DFT results

Within r²SCAN+rVV10, Cu13Ti5Te11Se5 (space group P1) is found to have a crystal density of 5.97 g cm⁻³, a decomposition energy (negative if stable) of 47 meV per atom and an E_coh of 3.99 eV per atom.

Within r²SCAN, RuPdP (space group P4/nmm) is found to have a crystal density of 9.01 g cm⁻³, an E_coh of 5.18 eV per atom and an electronic DOS g(EF) of 0.44 per eV per atom.

Within r²SCAN, RbScSiO4 (space group P31c) is found to have a crystal density of 3.04 g cm⁻³, a decomposition energy (negative if stable) of 32 meV per atom and an E_coh of 6.07 eV per atom.

Ba3P14 (space group P-1) was studied in r²SCAN+rVV10, where its crystal density equals 3.19 g cm⁻³ and its E_coh equals 3.87 eV per atom.

Within r²SCAN+rVV10, RbTl4Cl5 (space group P21) (no spin) is found to have a crystal density of 5.74 g cm⁻³ and an E_coh of 3.07 eV per atom.

Zr3Pt (space group Pm-3n) was studied in r²SCAN, where its crystal density equals 9.66 g cm⁻³, its decomposition energy (negative if stable) equals 20 meV per atom, its E_coh equals 6.29 eV per atom and its electronic DOS g(EF) equals 1.21 per eV per atom.

Within r²SCAN+U, CaLuCrO4 (space group Pc) is found to have a crystal density of 6.48 g cm⁻³.

ThGaAl (space group P-6m2) was studied in r²SCAN, where its crystal density equals 8.01 g cm⁻³, its decomposition energy (negative if stable) equals -27 meV per atom, its E_coh equals 4.77 eV per atom and its electronic DOS g(EF) equals 0.18 per eV per atom.